1. GaAl2P2Sb [P3m1]: PBEsol lattice parameter along the a axis 4.014 Å, unit-cell parameter c 9.872 Å, mass density 3.705 g/cm³, mean nearest-neighbour distance 2.406 Å
2. GaIn3As4 [P2/m], at 6 GPa: r2SCAN lattice parameter along the a axis 6.564 Å, b lattice parameter 3.813 Å, unit-cell parameter c 6.627 Å, mass density 7.148 g/cm³, mean nearest-neighbour distance 2.696 Å, minimum distance from Ga to its nearest neighbors 2.658 Å
3. Mg2ZrN2 [No. 164], -1% strain applied along the [0001] axis: r2SCAN lattice parameter along the a axis 3.199 Å, unit-cell parameter c 7.653 Å, mass density 4.109 g/cm³, mean nearest-neighbour distance 2.235 Å, minimum distance from Mg to its nearest neighbors 2.235 Å, longest Mg bond length in the first coordination shell 2.235 Å
4. Cs2PbBr4 [No. 12]: r2SCAN lattice parameter along the a axis 14.01 Å, b lattice parameter 4.632 Å, unit-cell parameter c 9.603 Å, mass density 4.653 g/cm³, mean nearest-neighbour distance 3.222 Å, conventional unit-cell parameter β 114.7 deg